Computed values

Crystal; Case; Functional; Remark; PE gain (t = 30.8 fs) [eV]; PE gain (t = 151.4 fs) [eV]; PE gain (t = 271.1 fs) [eV]; PE gain (t = 325.1 fs) [eV]; PE gain (t = 397.1 fs) [eV]; PE gain (t = 439.1 fs) [eV]
fluorinated m-HfO2(-111) (18.3 F/nm²); one impact of a neutral 50 eV Ar atom, impact along the surface normal, b = 1.88 Å relative to F 1.8 Å above the top and b = 1.18 Å relative to F 1.2 Å above the top, slab at 0 K, depths from the host's highest atom, sign negative above it; r2SCAN molecular dynamics; one trajectory, not a mean; 18.67; 28.51; 22.12; 20.15; 18.79; 17.27